Crystal  Space group  Case  Method  Result
ordered Mg₀.₅Zn₀.₅S₀.₇₅Se₀.₂₅  R3m, #160  point defect Cd_Zn (next to 4 S), 1 in 8  r²SCAN  lattice parameter along the a axis 3.969 Å; c 39.12 Å; average distance from the dopant site to its 4 nearest neighbors 2.529 Å; atomic volume change ΔΩ/Ω0 1.652 %
Ca3IrNi6B2  C2/m  -  r²SCAN  lattice parameter along the a axis 8.841 Å; length of lattice vector b 5.106 Å; c 7.753 Å
In₇CdP₄As₃Sb  P1, #1  middle pair  r²SCAN  lattice parameter along the a axis 8.494 Å; length of lattice vector b 8.512 Å; c 14.35 Å; d_min(Cd–Cd) 4.752 Å
Y₄AsSe₃  Pm3̄m, #221  point defect P_Se, 1 in 12  r²SCAN  lattice parameter along the a axis 5.770 Å; average distance from the dopant site to its 6 nearest neighbors 2.768 Å; atomic volume change ΔΩ/Ω0 -0.168 %